First-principles data

## interstitial Pd in a-SiN:H with 20 at.% H, EF = E_CBM − Eg/2
PBEsol on r2SCAN geometries results
remark: not checked against measurements; the glass is a bond-switching model; the guest binds to a flaw of the glass in some cells
ground-state charge state: 0.00 e

## interstitial Ni atom in Si-rich hydrogenated amorphous silicon nitride (a-SiN:H) containing 13 at.% H, EF = E_CBM − Eg/2
r2SCAN+rVV10 on r2SCAN geometries results
remark: not checked against measurements; the glass is a bond-switching model
ground-state charge state: 0.00 e

## isolated Ir atom dissolved in low-density a-SiO2, EF = E_CBM − Eg/2
r²SCAN results
remark: not checked against measurements; the glass is a bond-switching model
ground-state charge state: 0.00 e

## interstitial Co atom in amorphous hydrogenated silicon carbonitride, a-SiCN:H, containing 21 at.% H, EF = E_CBM − Eg/2
DD-PBE0 on r2SCAN geometries results
remark: not checked against measurements; the glass is a bond-switching model; the guest binds to a flaw of the glass in some cells
ground-state charge state: 1 e

## SiC (space group F-43m), interstitial C at the C core of the 90° Shockley partial, Burgers vector 1/6⟨112⟩, line along ⟨110⟩, glide plane (111), core structure: glide set, with the double-period reconstruction, one defect per 12.3 Å of line
HSE06 on r2SCAN geometries results
remark: not checked against measurements
most stable charge state at the dislocation core with the Fermi level at mid-gap: 0.00 e
most stable charge state in the bulk with the Fermi level at mid-gap: 1 e
charge transition level ε(+1/0) at the dislocation core, relative to the bulk VBM: 0.83 eV
charge transition level ε(0/-1) at the dislocation core, relative to the bulk VBM: 2.08 eV
Fermi level above the bulk VBM at which the defect in the bulk changes between charge states +2 and +1: 1.03 eV
Fermi level above the bulk VBM at which the defect in the bulk changes between charge states +1 and 0: 1.74 eV

## interstitial Ag in porous organosilicate glass (SiCOH) (methyl:Si ratio 2:3), EF = E_CBM − Eg/2
r²SCAN results
remark: not checked against measurements; the glass is a bond-switching model
ground-state charge state: 1 e

## interstitial Pt in a-SiN:H with 20 at.% H, EF = E_CBM − Eg/2
r2SCAN+rVV10 on r2SCAN geometries results
remark: not checked against measurements; the glass is a bond-switching model
ground-state charge state: 0.00 e

## an extra Mo atom in amorphous GeSe, Fermi level at mid-gap
r2SCAN+rVV10 on r2SCAN geometries results
remark: not checked against measurements; a learned potential made the glass; no lower charge was tried
ground-state charge state: 0.00 e

## interstitial Ru in amorphous MgAl2O4, EF = E_CBM − Eg/2
DD-PBE0 on r2SCAN geometries results
remark: not checked against measurements; a learned potential made the glass
ground-state charge state: 2 e

## an extra Zn atom in amorphous SiBCN with 8% H, Fermi level at mid-gap
r2SCAN+rVV10 on r2SCAN geometries results
remark: not checked against measurements; the glass is a bond-switching model; no lower charge was tried; the guest binds to a flaw of the glass in some cells
ground-state charge state: 0.00 e

## AlN (space group P6_3mc), cobalt on the aluminum sublattice at a threading mixed dislocation with b = 1/3⟨11-23⟩, 1/3⟨11-23⟩ dislocation on (1-100), line parallel to [0001], energetically preferred core among those found, defect–defect distance along the line 10.0 Å
HSE06 on r2SCAN geometries results
remark: not checked against measurements
most stable charge state at the dislocation core with the Fermi level at mid-gap: -1 e
most stable charge state in the bulk with the Fermi level at mid-gap: -1 e
charge transition level ε(0/-1) at the dislocation core, relative to the bulk VBM: 2.50 eV
charge transition level ε(-1/-2) at the dislocation core, relative to the bulk VBM: 3.74 eV
Fermi level above the bulk VBM at which the defect in the bulk changes between charge states +1 and 0: 0.56 eV
Fermi level above the bulk VBM at which the defect in the bulk changes between charge states 0 and -1: 2.11 eV

## Ge (space group Fd-3m), As substituting for Ge at the Lomer dislocation, Burgers vector 1/2⟨110⟩, line along ⟨110⟩, glide plane (001), core structure: 5/7 ring, one defect per 16.1 Å of line
HSE06 on r2SCAN geometries results
remark: not checked against measurements; an electronic state is unsure; the crystal between the cell's cores is strongly sheared
lowest-formation-energy charge state in the dislocation core, EF − EV = 12% of Eg: 1 e
most stable charge state in the bulk with the Fermi level 12% of the way up the gap: 1 e